According to r²SCAN+rVV10, BaSbO2(OH)3 (P1, #1) has a compression modulus of 77 GPa.
At the r²SCAN+D4 level, TaSiTeI7 (C2/m, #12) shows a total magnetic moment per atom of 0.0 Bohr magnetons per atom.
At the a learned potential, harmonic, on a structure that the potential relaxed and DFT didn't level, LiGdO2 (Cmc21) shows a minimum optical mode frequency at Γ from a machine-learning force field (MLFF, imaginary modes negative) of 97 cm-1, a highest Γ-point phonon frequency without LO-TO splitting (machine-learning potential) of 679 cm-1, a lowest phonon frequency at cell-doubling wavevectors from a machine-learning potential (negative if imaginary) of 28 cm-1, a most negative phonon frequency (MLIP, 0 if no imaginary modes) of 0 cm-1, a phonon ω_max (MLIP) of 707 cm-1 and a MLIP-predicted mean phonon wavenumber of 354 cm-1.
According to r²SCAN+rVV10, ClOF (Cc, #9) has a density ρ of 2.34 g/cm^3 and an atomisation energy per atom of 2.04 eV/atom.